formula, space group, system, method, result, lab value
tetragonal InP, "P4/mmm, #123", -, DFT (r2SCAN), density 5.599 g/cm³; mean distance to the nearest neighbour 2.753 Å; lattice constant a 2.802 Å; lattice constant c 5.506 Å; mean distance from the P site to its 6 nearest neighbours 2.786 Å, "InP (F-43m): density 4.78 g/cm³ (single crystal, 298 K)"
tetragonal Rb2Zr2O5, "P4/mmm, #123", -, DFT-PBEsol, lattice constant a 4.055 Å; lattice constant c 9.007 Å; density 4.858 g/cm³; mean distance to the nearest neighbour 2.231 Å, -
Ca2In2O5, Ima2, -, DFT (LDA), calculated smallest direct gap 0.976 eV, -
orthorhombic FeCoMnNi, "Pmmm, #47", -1% axial strain in the [100] direction, revTPSS, net moment 1.2 μB/atom, "unstrained FeCoMnNi (fcc, Fm-3m): saturation moment per atom 0.19 μB (as-cast, not at 0 K)"
cubic Mg2Cd, "Fm-3m, #225", -, DFT-PBEsol, density 3.619 g/cm³; mean distance to the nearest neighbour 2.884 Å; lattice constant a 6.661 Å; mean distance from the Cd site to its 8 nearest neighbours 2.884 Å, -
HfO2, P42/nmc, "-3.6% biaxial strain in the (001) plane, other dimensions held", DFT-PBEsol, calculated band gap 4.2 eV, unstrained HfO2 (amorphous): band gap 5.7 eV (electron energy loss spectroscopy)
luzonite AlGa3As4, P-43m, -, PET-OMAD-S (machine-learned potential), lowest optical phonon at the zone centre (negative if imaginary) 68.31 cm⁻¹, -
trigonal Zn2SeTe, "P3m1, #156", -, DFT-PBE, hole mass (harmonic mean over directions) 0.225 m_e, -